According to r2SCAN+D3(BJ), AgGaOS (Pmm2, orthorhombic) has a density of states within about 0.2 eV of the Fermi level of 0.075 states/eV per atom. According to WC, a 2D form of HfNbS4 has a density of states within about 0.2 eV of the Fermi level of 0.402 states/eV per atom. According to PBE, Ba2TiMoO6 (Fm-3m, cubic) has a density of states within about 0.2 eV of the Fermi level of 0.356 states/eV per atom. At the LDA level, MnFe2 (P-3m1, trigonal) (+0.75% biaxial strain in the (0001) plane) shows a density of states within about 0.2 eV of the Fermi level of 1.439 states/eV per atom, a mean Fermi velocity of 2.536 10⁵ m/s, a spin polarisation near the Fermi level of 43.92 % and a largest spin moment on one atom of 1.988 μB.